First-principles data

Formula  Symmetry  Case  Theory  Remark  Result
NbMoS3Se  P3m1  -  r²SCAN+D3(BJ)  -  electronic DOS in a window of about ±0.2 eV centered on the Fermi energy 0.437 states/eV per atom
HfPtSe4  P-3m1  -  LDA  -  electronic DOS in a window of about ±0.2 eV centered on the Fermi energy 0.158 states/eV per atom
rock-salt CdTe  Fm-3m  -  PBE  -  electronic DOS in a window of about ±0.2 eV centered on the Fermi energy 0.443 states/eV per atom; mean magnitude of the group velocity on the Fermi surface 5.310 10⁵ m/s
BaPtGe  P-6m2  lattice parameters set to BaPtSb values  WC  -  electronic DOS in a window of about ±0.2 eV centered on the Fermi energy 0.907 states/eV per atom
In5Sn  C2/m  +1.5% (010) biaxial strain  PBE+D3  -  electronic DOS in a window of about ±0.2 eV centered on the Fermi energy 0.486 states/eV per atom
Mg2PbBiBr3  P4/mmm  -  PBE+D3  -  electronic DOS in a window of about ±0.2 eV centered on the Fermi energy 0.143 states/eV per atom
Mo2GaC MAX phase  P63/mmc  -3.6% (11-20) biaxial strain  r2SCAN  -  electronic DOS in a window of about ±0.2 eV centered on the Fermi energy 0.537 states/eV per atom; total energy per atom referenced to zero strain 38.87 meV/atom; mean in-plane stress σ_∥ (positive = tensile) -12.44 GPa
HfZrSi4  F222  -  PBE  -  electronic DOS in a window of about ±0.2 eV centered on the Fermi energy 0.326 states/eV per atom
NiAuZn2Ge2  R3m  lattice parameters set to PtAuZn2Ge2 values  PBEsol  -  electronic DOS in a window of about ±0.2 eV centered on the Fermi energy 0.389 states/eV per atom
Na6ZnTl2  C2/m  -  PBE  -  electronic DOS in a window of about ±0.2 eV centered on the Fermi energy 0.426 states/eV per atom
TiSnTe4  P2/m  uniaxial strain ∥ [010]: +1%  PBE  -  electronic DOS in a window of about ±0.2 eV centered on the Fermi energy 0.513 states/eV per atom
BiTaSe4  Cmmm  -  PBEsol  -  electronic DOS in a window of about ±0.2 eV centered on the Fermi energy 0.222 states/eV per atom
Pt3Zn3Sn2  Pm  +1.2% shear strain between [010] and [100]  PBEsol  -  electronic DOS in a window of about ±0.2 eV centered on the Fermi energy 0.323 states/eV per atom; total energy per atom referenced to zero strain 0.401 meV/atom; stress in shear 0.637 GPa
Y2PCl3  P4/mmm  -4.5% biaxial strain in the (100) plane  r2SCAN  -  electronic DOS in a window of about ±0.2 eV centered on the Fermi energy 0.159 states/eV per atom
WRu  P4/mmm  -  RPBE  -  electronic DOS in a window of about ±0.2 eV centered on the Fermi energy 1.035 states/eV per atom; mean magnitude of the group velocity on the Fermi surface 5.680 10⁵ m/s
MnPdCo2  P4mm  -0.75% uniaxial strain along [001]  PBE  -  electronic DOS in a window of about ±0.2 eV centered on the Fermi energy 1.229 states/eV per atom; spin polarization near the Fermi level -29.99 %; maximum local spin moment 3.416 μB; total energy per atom referenced to zero strain 0.124 meV/atom; σ_uniaxial (tensile > 0) -0.455 GPa
PbTi2SnS6  P4/mmm  -  PBEsol  doubtful  electronic DOS in a window of about ±0.2 eV centered on the Fermi energy 0.276 states/eV per atom
La2CoSnO6  Fm-3m  -  PBEsol  -  electronic DOS in a window of about ±0.2 eV centered on the Fermi energy 0.615 states/eV per atom; spin polarization near the Fermi level -80.78 %; maximum local spin moment 2.417 μB
L12 Pt3Fe  -  -  PW91  not the ground state  electronic DOS in a window of about ±0.2 eV centered on the Fermi energy 1.214 states/eV per atom; mean magnitude of the group velocity on the Fermi surface 2.980 10⁵ m/s; spin polarization near the Fermi level -38.58 %; G_Hill 76.44 GPa; E_VRH 205.8 GPa; elastic tensor component C11 297.1 GPa
LaPdGa2  Cmmm  -  PBE  -  electronic DOS in a window of about ±0.2 eV centered on the Fermi energy 0.628 states/eV per atom
In2NP  P3m1  +2.25% shear strain between [11-20] and [0001]  r2SCAN  -  electronic DOS in a window of about ±0.2 eV centered on the Fermi energy 0.099 states/eV per atom
SnCd4SeTe4  R3m  -  PBEsol  -  electronic DOS in a window of about ±0.2 eV centered on the Fermi energy 0.202 states/eV per atom
VNbC2  P4/mmm  on the lattice of TaNbC2  r2SCAN  -  electronic DOS in a window of about ±0.2 eV centered on the Fermi energy 0.578 states/eV per atom; mean magnitude of the group velocity on the Fermi surface 4.674 10⁵ m/s
CrCTe  Pmn21  +1% (010) biaxial strain  LDA  -  electronic DOS in a window of about ±0.2 eV centered on the Fermi energy 0.325 states/eV per atom; spin polarization near the Fermi level 71.72 %; maximum local spin moment 2.562 μB
W  Im-3m  -  LDA (VWN)  -  electronic DOS in a window of about ±0.2 eV centered on the Fermi energy 0.473 states/eV per atom; mean magnitude of the group velocity on the Fermi surface 8.055 10⁵ m/s
rocksalt TiC  Fm-3m  -  PBEsol  -  electronic DOS in a window of about ±0.2 eV centered on the Fermi energy 0.149 states/eV per atom; mean magnitude of the group velocity on the Fermi surface 5.603 10⁵ m/s
ZrTiGe2Si2  C2  +1% (001) biaxial strain  rSCAN  -  electronic DOS in a window of about ±0.2 eV centered on the Fermi energy 0.336 states/eV per atom
Sr2TiNbO6  P4/mmm  -3% biaxial strain in the (001) plane  r2SCAN  -  electronic DOS in a window of about ±0.2 eV centered on the Fermi energy 0.205 states/eV per atom; total energy per atom referenced to zero strain 31.73 meV/atom; mean in-plane stress σ_∥ (positive = tensile) -14.50 GPa
MoPtS4  P-6m2  -  GFN1-xTB (tight binding)  doubtful: it relaxed to a cell whose proportions differ from the given one's by over 8%  electronic DOS in a window of about ±0.2 eV centered on the Fermi energy 0.555 states/eV per atom
Li2InPb  Fm-3m  +1% (001) biaxial strain  PBEsol  doubtful: the k-mesh, or the interpolation on it, may be too coarse  electronic DOS in a window of about ±0.2 eV centered on the Fermi energy 0.341 states/eV per atom; mean magnitude of the group velocity on the Fermi surface 11.32 10⁵ m/s
CaAgO2  Cmme  uniaxial strain ∥ [001]: -2.4%  PBEsol  -  electronic DOS in a window of about ±0.2 eV centered on the Fermi energy 0.191 states/eV per atom; total energy per atom referenced to zero strain 2.931 meV/atom; σ_uniaxial (tensile > 0) -2.823 GPa
ZrNbN2  P4/mmm  -  PW91  -  electronic DOS in a window of about ±0.2 eV centered on the Fermi energy 0.449 states/eV per atom